Simulation summary

crystal; system; functional; result
Co(cyclo[C(CHCH3)CHCHCHCH])(EtCp) adsorbed on Al/Co-terminated CoAl(110); -; rev-vdW-DF2; "longest Co-C bond length within the adsorbate 2.12 Å; C-H bond length within the adsorbate 1.25 Å"
Co(CO)3(NO) adsorbed on the CO-precovered Si-terminated CoSi2(111) surface (3.6 CO/nm²); 1.12 nm² surface supercell; rev-vdW-DF2; "longest Co-C bond length within the adsorbate 1.80 Å; C-O bond length within the adsorbate 1.15 Å; Co-N bond length within the adsorbate 1.65 Å; N-O bond length within the adsorbate 1.16 Å"